DFT results

formula; symmetry; theory; remark; result
Ca2Au9Sn; R-3m; DFT-r2SCAN; -; "Au 5d orbital occupancy per atom 9.8; occupied Au 5d band centre relative to EF -4.58 eV; Sn 5s orbital occupancy per atom 1.9; occupied Sn 5s band centre relative to EF -6.47 eV; Sn 5p orbital occupancy per atom 2.7; occupied Sn 5p band centre relative to EF -2.53 eV"
LaCoNiP2; I-4m2; DFT-r2SCAN; -; "reflectance at a wavelength of 450 nm 43 %; reflectance at a wavelength of 550 nm 44 %; reflectance at a wavelength of 633 nm 50 %; reflectance at a wavelength of 650 nm 51 %"
CaLaPd2; Fm-3m; DFT-r2SCAN; -; density of states at the Fermi energy 0.56 per eV per atom
hexagonal IrNb4S8; P6_3/mmc; DFT-r2SCAN; -; "plasma frequency 1.77 eV; rms electron group velocity at EF 2.99 ×10⁵ m/s; figure of merit ρ0λ 50.4 ×10⁻¹⁶ Ω m²; lowest plasma frequency ωp 1.76 eV; largest principal plasma frequency 1.77 eV; ρλ product along the best axis 46.5 ×10⁻¹⁶ Ω m²"
tetragonal Hf2ZrAl2; P4/mbm; DFT-r2SCAN; -; "ε″ (interband, 0.5 eV) 59; ε″ (interband, 0.75 eV) 31; ε″ (interband, 1 eV) 21; ε″ (interband, 1.25 eV) 16; ε″ (interband, 1.5 eV) 13; ε″ (interband, 2 eV) 12"
monoclinic Ba(C2H2O4)(C2O4)·2H2O; C2/c; r2SCAN+rVV10; -; "elastic stiffness C11 70.9 GPa; elastic stiffness C12 31.7 GPa; elastic stiffness C13 18.7 GPa; elastic stiffness C22 61.6 GPa; elastic stiffness C23 12.2 GPa; elastic stiffness C33 55.2 GPa"
rhombohedral Co4Ga3Sn; R-3m; DFT-r2SCAN; -; "shortest Co–Ga bond length 2.45 Å; shortest Co–Sn bond length 2.57 Å"
tetragonal Sr2Rh4BiSb3; P-4m2; DFT-r2SCAN; -; electronic density of states N(EF) with SO coupling 0.58 per eV per atom
monoclinic Na2SnSiO4(CO3); P2_1/m; DFT-r2SCAN; -; "electron effective mass along b 0.49 m0; conduction-band effective mass 6° off the bc-plane normal 0.58 m0; effective electron mass at 6° to the c direction 0.85 m0"
La3Mg2Sn4; C2/m; DFT-r2SCAN; -; "shortest Mg–Sn bond length 2.79 Å; shortest La–Sn bond length 3.31 Å"
monoclinic InHCl4; C2/c; r2SCAN+rVV10; -; "hole effective mass at 5° from the normal to the bc plane 3.4 m0; hole effective mass at 5° from the c axis 11 m0; mh* along b 33 m0"
Rb2WF6; P-3m1; DFT-HSE06; -; calculated lowest direct bandgap 2.04 eV
Eu4Mg4Fe3H22; P-43m; DFT-r2SCAN; -; "europium site moment 6.62 Bohr magnetons; iron site moment 0.06 Bohr magnetons"
tetragonal Sr4CaZn; P4/mmm; DFT-r2SCAN; -; "elastic stiffness C11 31.7 GPa; elastic stiffness C12 4.4 GPa; elastic stiffness C13 11.0 GPa; elastic stiffness C33 25.9 GPa; elastic stiffness C44 10.9 GPa; elastic stiffness C66 5.8 GPa"
tetragonal YRh2GeSi; I4mm; DFT-r2SCAN; metallic, and in good metals electrons carry most of the heat; "Wiedemann–Franz electronic thermal conductivity at 300 K 32 W m⁻¹ K⁻¹; Pugh ratio (K/G) 1.83; longitudinal speed of sound 5.83 km s⁻¹; shear wave velocity 3.28 km s⁻¹; average speed of sound 3.65 km s⁻¹; TD 424 K; minimum lattice thermal conductivity 1.1 W m⁻¹ K⁻¹"
orthorhombic Hf5Ru6Sn; Immm; DFT-r2SCAN; -; density of states at the Fermi energy 0.076 per eV per atom